When V4Mo3Rh (Pmmm) is calculated with r2SCAN meta-GGA, the interband contribution to ε2 at 0.5 eV is 95, the interband contribution to ε2 at 0.75 eV is 82, the interband contribution to ε2 at 1 eV is 81, the interband contribution to ε2 at 1.25 eV is 57, the interband contribution to ε2 at 1.5 eV is 44 and the interband contribution to ε2 at 2 eV is 30. We ran r2SCAN meta-GGA on Ir4Ag2B3 (Amm2) and found that its rigidity modulus is 86.8 GPa, its Young's modulus (Y) is 230 GPa, its Poisson ratio is 0.33, its density is 15 g/cm³, its B is 215 GPa and its elastic anisotropy (universal index) is 0.91.